PBEsol on r²SCAN+rVV10 geometries predicts that a Pca2_1 Hf0.5Zr0.5O2 (110) slab in vacuum (8 cation layers) (polar axis c, Hf and Zr in alternate planes, with 1 × (3 O replaced by 2 N) on each face per 37 Å² cell) (remark: not checked against measurements) has a surface energy σ (mean of both faces, relative to the crystal and free NH3 and H2O at 0 K) of 3.4 J m⁻², an energy measured from bulk monoclinic (P21/c) and reservoirs of free NH3 and H2O at 0 K of 1022.4 meV per cation, a bulk energy of the parent phase with respect to monoclinic P21/c bulk of 55.8 meV per cation, a reaction energy ΔE of the bare slab with NH3, giving off H2O, per 3 O removed and 2 N incorporated (ΔE < 0 favourable) of 4.077 eV and an absolute vacuum-level difference between the two surfaces of 0.30 eV.

HSE06 on r²SCAN+rVV10 geometries predicts that a Pca2_1 ZrO2 (100) slab in vacuum (6 cation layers) (polar axis c, with 2 NH3 taken up on each face per 26 Å² cell) (remark: not checked against measurements) has a surface energy σ (mean of both faces, relative to the crystal and free NH3 at 0 K) of 0.6 J m⁻², an E − E_ref (ref.: bulk monoclinic P21/c with isolated NH3 at 0 K) of 212.8 meV per cation, a bulk energy of the parent phase with respect to monoclinic P21/c bulk of 62.7 meV per cation and an average adsorption energy E_ads per NH3 molecule, referenced to the clean slab (negative if favourable) of -0.653 eV.

rev-vdW-DF2 predicts that a (102) slab of orthorhombic Rh2Si (space group Pnma, No. 62) (outer planes as cut: Si/Si/Si/Rh at depths of 0.0/0.1/0.2/0.4 Å, axes: 5.5 × 3.9 × 7.4 Å) (remark: not checked against measurements) has a surface energy σ (at mid-range chemical potentials) of 2.3 J m⁻², a surface energy σ (Si-poor limit) of 2.5 J m⁻² and a surface energy σ (Si-rich limit) of 2.2 J m⁻².

PBEsol on r²SCAN+rVV10 geometries gives a free-standing (100) film of 7 cation layers cut from body-centred tetragonal (P42/mnm) AlN (indexed on a 5.3 × 5.3 × 3.1 Å cell, bare) (remark: not checked against measurements) a surface energy σ (mean of both faces) of 1.7 J m⁻², a total energy with respect to the bulk wurtzite structure (space group P63mc) of 324.0 meV per cation, an energy of the crystal that it was cut from relative to the bulk wurtzite (P63mc) phase of 76.8 meV per cation and an absolute vacuum-level difference between the two surfaces of 0.00 eV.

PBEsol on r²SCAN+rVV10 geometries gives an isolated slab with 2 metal-atom layers built from bulk antipolar Pbca HfO2 in the (100) orientation (indexed on a 10.0 × 5.2 × 5.0 Å cell, bare) (remark: not checked against measurements) a surface energy σ (mean of both faces) of 1.8 J m⁻², an E_rel (reference: bulk monoclinic P21/c) of 1507.1 meV per cation, a bulk energy of the parent phase with respect to monoclinic P21/c bulk of 42.3 meV per cation and an absolute vacuum-level difference between the two surfaces of 0.00 eV.

r²SCAN+rVV10 gives a free-standing (001) film of 6 cation layers cut from β (C2/m) Ga2O3 (indexed on a 12.2 × 3.0 × 5.8 Å cell, 2×1 cell, with 2 H2O taken up on each face per 37 Å² cell) (remark: this method missed its lab check) a surface energy σ (mean of both faces, relative to the crystal and free H2O at 0 K) of -0.1 J m⁻² and an average adsorption energy E_ads per H2O molecule, referenced to the clean slab (negative if favourable) of -2.304 eV.

one-shot HSE06 on r²SCAN+rVV10 orbitals and geometries gives an unsupported w-GaN(10-10) film (P6_3mc, 8 cation layers) (bare) (remark: not checked against measurements) a surface energy σ (mean of both faces) of 1.8 J m⁻² and a total energy with respect to the bulk wurtzite structure (space group P63mc) of 230.9 meV per cation.

PBEsol on r²SCAN+rVV10 geometries gives an unsupported (001) thin film of brookite-phase TiO2 with 6 cation layers (indexed on a 9.2 × 5.4 × 5.1 Å cell, with 2 HCl taken up on each face per 50 Å² cell) (remark: not checked against measurements) a surface energy σ (mean of both faces, relative to the crystal and free HCl at 0 K) of 0.3 J m⁻² and an average adsorption energy E_ads per HCl molecule, referenced to the clean slab (negative if favourable) of -1.119 eV.

PBEsol gives a (312) slab of cubic molybdenum (space group Im-3m, No. 229) (unreconstructed, vicinal to (211)) (remark: not checked against measurements) a surface energy σ of 3.4 J m⁻². Experimentally, Mo (Im-3m) has a mean surface energy of 1.96 J/m² (solid at melting point).

LDA on rescaled PBEsol geometries gives a (553) slab of cubic elemental rhodium (space group Fm-3m, No. 225) (unreconstructed, vicinal to (111)) (remark: not checked against measurements) a surface energy σ of 2.9 J m⁻².